Computed values

| compound | symmetry | case | theory | lattice thermal conductivity within one 100 nm grain (a) [W/(m K)] | lattice thermal conductivity within one 100 nm grain (b) [W/(m K)] | lattice thermal conductivity within one 100 nm grain (c) [W/(m K)] |
|---|---|---|---|---|---|---|
| rhombohedral chromium(III) sulfide | R$\bar{3}$ | at 300 kelvin | r²SCAN | 9.2 | 9.2 | 6.1 |